Simulation summary

Q: What does LAK on r2SCAN geometries give for an O atom (bonded to 2 In, 1 Ga and 1 Zn at 1.84 to 2.32 Å) in amorphous phase of InGaZnO4 (270 K/ps quench) (defect-free, quenched sample 2) (remark: such values missed their lab check; a learned potential made the glass; the sign means little, as η is near 1)?
A: The ¹⁷O quadrupolar coupling constant C_Q is 3.35 MHz.

Task: estimate the LAK on r2SCAN geometries result for an O atom (neighbours Ga at 1.86 Å (which has 5 O), Ga at 2.05 Å (5 O), In at 2.13 Å (5 O); 1.92 Å from the defect) at an O vacancy (charge +2; the missing O was bonded to 3 Ga; nearest metals Ga at 1.8 Å, Ga at 2.1 Å, Ga at 2.3 Å, In at 2.8 Å and Ga at 3.3 Å) in In-Ga-Zn oxide (amorphous, 1:4:1 metal atomic ratio) (remark: such values missed their lab check; a learned potential made the glass; includes a lasting rearrangement of the glass).
Answer: ¹⁷O quadrupolar coupling constant C_Q 4.21 MHz and EFG asymmetry parameter η 0.72

Task: estimate the LAK on r2SCAN geometries result for an O atom (bonded to 3 In and 1 Zn; 3.80 Å from the defect) at interstitial H (charge -1; as H on metal; nearest metals Zn at 1.9 Å, In at 1.9 Å, In at 2.1 Å, In at 3.2 Å and In at 3.3 Å) in amorphous In-Ga-Zn oxide (In:Ga:Zn = 2:2:1) (remark: such values missed their lab check; a learned potential made the glass; usually not the lowest form at this charge).
Answer: ¹⁷O quadrupolar coupling constant C_Q -1.07 MHz

Task: estimate the HSE06 on r2SCAN geometries result for an O atom (bonded to 3 In and 1 Zn; 3.09 Å from the defect) at an O vacancy holding two H (charge 0; as two H on metals; the missing O was bonded to 3 In; nearest metals In at 2.0 Å, In at 2.2 Å, In at 2.5 Å, Zn at 2.6 Å and In at 3.6 Å) in amorphous In-Ga-Zn oxide (In:Ga:Zn = 3:1:1) (remark: such values missed their lab check; a learned potential made the glass; the sign means little, as η is near 1).
Answer: ¹⁷O quadrupolar coupling constant C_Q -2.04 MHz

Q: What does LAK on r2SCAN geometries give for an O atom (bonded to 4 Zn; 3.05 Å from the defect) at an O vacancy (charge 0; the missing O was bonded to 4 Zn; nearest metals Zn at 1.5 Å, Zn at 1.5 Å, Zn at 1.8 Å, Ga at 2.9 Å and Zn at 3.0 Å) in amorphous Ga-Zn oxide (Ga:Zn = 1:2) (remark: such values missed their lab check; a learned potential made the glass)?
A: The ¹⁷O quadrupolar coupling constant C_Q is -2.75 MHz.

Q: What does DFT-r2SCAN give for an O atom (bonded to 3 In; 2.94 Å from the defect) at interstitial H (charge -1; as a hydroxyl; nearest metals In at 2.5 Å, In at 2.6 Å, In at 2.6 Å, In at 2.7 Å and In at 3.0 Å) in amorphous In-Zn oxide (In:Zn = 5:1) (remark: such values missed their lab check; a learned potential made the glass; it may ionize in a larger cell; metals trap two of the electrons, and in HSE06 such forms are almost never as stable as charge +1; includes a lasting rearrangement of the glass)?
A: The ¹⁷O quadrupolar coupling constant C_Q is 5.06 MHz and the EFG asymmetry parameter η is 0.18.

Q: What does LAK on r2SCAN geometries give for an O atom (bonded to 2 In, 1 Ga and 1 Zn at 1.88 to 2.23 Å) in In-Ga-Zn oxide (amorphous, 3:1:2 metal atomic ratio) (defect-free, quenched sample 2) (remark: such values missed their lab check; a learned potential made the glass)?
A: The ¹⁷O quadrupolar coupling constant C_Q is 2.96 MHz.

Q: What does DFT-r2SCAN give for an O atom (bonded to 3 In and 1 Zn; 2.68 Å from the defect) at an O vacancy holding two H (charge 0; as two H on metals; the missing O was bonded to 3 In and 1 Ga; nearest metals Ga at 1.9 Å, In at 2.3 Å, In at 2.6 Å, In at 2.6 Å and Ga at 3.3 Å) in In-Ga-Zn oxide (amorphous, 2:1:2 metal atomic ratio) (remark: such values missed their lab check; a learned potential made the glass)?
A: The ¹⁷O quadrupolar coupling constant C_Q is -1.84 MHz and the EFG asymmetry parameter η is 0.73.

Q: What does HSE06 on r2SCAN geometries give for an O atom (bonded to 3 Ga; 2.32 Å from the defect) at an O vacancy holding one H (charge +1; as H on metal; the missing O was bonded to 3 Ga; nearest metals Ga at 1.7 Å, Ga at 1.8 Å, Ga at 2.4 Å, Ga at 3.0 Å and Ga at 3.1 Å) in amorphous Ga2O3 (remark: such values missed their lab check; a learned potential made the glass; includes a lasting rearrangement of the glass)?
A: The ¹⁷O quadrupolar coupling constant C_Q is 4.49 MHz.

Task: estimate the HSE06 on r2SCAN geometries result for an O atom (bonded to 1 In, 1 Ga and 2 Zn at 1.84 to 2.37 Å) in In-Ga-Zn oxide (amorphous, 1:1:4 metal atomic ratio) (defect-free, quenched sample 2) (remark: such values missed their lab check; a learned potential made the glass).
Answer: ¹⁷O quadrupolar coupling constant C_Q 3.27 MHz

Q: What does DFT-r2SCAN give for an O atom (bonded to 3 In and 1 Ga; 3.02 Å from the defect) at interstitial H (charge +1; as a hydroxyl; nearest metals Ga at 2.4 Å, In at 2.6 Å, In at 2.9 Å, In at 2.9 Å and In at 3.1 Å) in amorphous In-Ga-Zn oxide (In:Ga:Zn = 3:2:1) (remark: such values missed their lab check; a learned potential made the glass; includes a lasting rearrangement of the glass)?
A: The ¹⁷O quadrupolar coupling constant C_Q is -2.79 MHz and the EFG asymmetry parameter η is 0.50.

Task: estimate the HSE06 on r2SCAN geometries result for an O atom (bonded to 4 In; 3.93 Å from the defect) at interstitial H (charge -1; as a hydroxyl; nearest metals In at 2.6 Å, In at 2.7 Å, In at 2.8 Å, In at 2.9 Å and In at 3.1 Å) in a-In-Ga-O (cation ratio In:Ga = 3:1) (remark: such values missed their lab check; a learned potential made the glass; it may ionize in a larger cell; metals trap two of the electrons, and in HSE06 such forms are almost never as stable as charge +1; the sign means little, as η is near 1).
Answer: ¹⁷O quadrupolar coupling constant C_Q -1.96 MHz

Q: What does HSE06 on r2SCAN geometries give for an O atom (bonded to 3 In and 1 Ga at 1.93 to 2.57 Å) in a-In-Ga-O (cation ratio In:Ga = 1:1) (defect-free, quenched sample 2) (remark: such values missed their lab check; a learned potential made the glass)?
A: The ¹⁷O quadrupolar coupling constant C_Q is -2.86 MHz.

Task: estimate the LAK on r2SCAN geometries result for an O atom (bonded to 1 In and 3 Zn; 2.84 Å from the defect) at an O vacancy (charge 0; the missing O was bonded to 4 Zn; nearest metals Zn at 1.7 Å, Zn at 1.9 Å, Zn at 2.1 Å, Zn at 2.8 Å and Zn at 2.9 Å) in a-In-Zn-O (cation ratio In:Zn = 1:5) (remark: such values missed their lab check; a learned potential made the glass; it may ionize in a larger cell).
Answer: ¹⁷O quadrupolar coupling constant C_Q -1.32 MHz

Q: What does DFT-r2SCAN give for an O atom (bonded to 3 In and 1 Zn at 2.04 to 2.22 Å) in a-In-Zn-O (cation ratio In:Zn = 1:1) (defect-free, quenched sample 3) (remark: such values missed their lab check; a learned potential made the glass)?
A: The ¹⁷O quadrupolar coupling constant C_Q is -2.05 MHz and the EFG asymmetry parameter η is 0.44.

Q: What does DFT-r2SCAN give for an O atom (bonded to 3 In; 3.04 Å from the defect) at interstitial H (charge +1; as a hydroxyl; nearest metals In at 2.6 Å, In at 2.7 Å, In at 2.8 Å, Ga at 3.0 Å and In at 3.2 Å) in In-Ga-Zn oxide (amorphous, 10:1:1 metal atomic ratio) (remark: such values missed their lab check; a learned potential made the glass)?
A: The ¹⁷O quadrupolar coupling constant C_Q is 5.37 MHz and the EFG asymmetry parameter η is 0.20.